{"compound": "Zn2GaSiAs4", "space_group": "I-42m", "method": "r2SCAN", "free-carrier plasma energy without interband screening [eV]": 3.30, "lowest of the three principal unscreened plasma energies [eV]": 2.77, "lowest plasmon energy ħω_pl [eV]": 16.34, "solar absorptance of an opaque sample [%]": 66, "luminous transmittance of a 10 nm thick film [%]": 73, "spectral extent of optical hyperbolicity [eV]": 0.00}
{"compound": "Zr2NiIr2CuAl2", "space_group": "P-4m2", "method": "r2SCAN", "incompressibility [GPa]": 185}
{"compound": "C8H15B9O2Ru", "space_group": "P2_1", "method": "r2SCAN+rVV10", "average Bader charge of Ru [e]": 0.77, "average Bader charge of H [e]": -0.33, "average Bader charge of B [e]": 0.79, "average Bader charge of C [e]": -0.07, "average Bader charge of O [e]": -1.18}
{"compound": "Rb4SnO4", "space_group": "P-1", "method": "r2SCAN", "electron DOS effective mass [m_0]": 0.42, "effective DOS Nc (T = 300 K) [cm^-3]": 6.9e+18, "gap to the next-higher conduction band [eV]": 1.69, "hole mass [m_0]": 6.7, "effective hole mass for density of states calculations [m_0]": 6.3, "NV (300 K) [cm^-3]": 4e+20}
{"compound": "YRh4CuGa2", "space_group": "P4/mmm", "method": "r2SCAN", "average Bader charge of Y [e]": 1.61, "average Bader charge of Rh [e]": -0.65, "average Bader charge of Cu [e]": 0.20, "average Bader charge of Ga [e]": 0.40}
{"compound": "HfPd4Zn2Sn", "space_group": "P4/mmm", "method": "r2SCAN", "average QTAIM atomic volume of Hf [Å3]": 12.9, "average QTAIM atomic volume of Pd [Å3]": 18.4, "average QTAIM atomic volume of Zn [Å3]": 12.6, "average QTAIM atomic volume of Sn [Å3]": 16.4}
{"compound": "Sn4SiAs6", "space_group": "Cc", "method": "r2SCAN+rVV10", "EFG Vzz (Si) [×10²¹ V/m²]": -0.87, "(Vxx − Vyy)/Vzz at the Si site": 0.89}
{"compound": "iron orthotantalate", "space_group": "Pnc2", "method": "r2SCAN+U", "incompressibility [GPa]": 207}
{"compound": "ScZr2B6", "space_group": "P6/mmm", "method": "r2SCAN", "formation energy from the elements [eV per atom]": -1.02}
{"compound": "TiIrAu", "space_group": "Cmcm", "method": "r2SCAN", "Ti 3d contribution to N(EF) in states per eV per Ti atom": 0.52, "Ir 5d contribution to N(EF) in states per eV per Ir atom": 0.20, "Au 5d contribution to N(EF) in states per eV per Au atom": 0.051}
{"compound": "Y3Mg3Rh2Ag", "space_group": "P-62m", "method": "r2SCAN", "average Bader charge of Y [e]": 1.56, "average Bader charge of Mg [e]": 1.33, "average Bader charge of Rh [e]": -2.88, "average Bader charge of Ag [e]": -2.91}
{"compound": "BaGa4Ge3", "space_group": "P4/mmm", "method": "r2SCAN", "average Bader charge of Ba [e]": 1.25, "average Bader charge of Ga [e]": 0.06, "average Bader charge of Ge [e]": -0.49}